Calculated properties

In at the Σ9 (221)[1-10] symmetric tilt grain boundary in fcc Cu, substituting for Cu 0.5 Å from the boundary plane, one solute atom per 0.77 nm²; DFT-r2SCAN (remark: this method missed its lab check); segregation energy from a substitutional site in bulk Cu (negative if bound): -0.12 eV